Simulation summary

tellurium-doped HfO₂, monoclinic P21/c polymorph, 12.5% cation-site doping (0 GPa, Hf₂₈Te₄O₆₄ quasirandom supercell, single configuration) was studied in r2SCAN+rVV10, where its orientationally averaged static dielectric constant, clamped cell equals 21.0, its lowest principal static κ at fixed strain equals 17.8, its intermediate principal static dielectric constant at constant strain equals 21.4 and its highest principal static k value at fixed strain equals 23.8.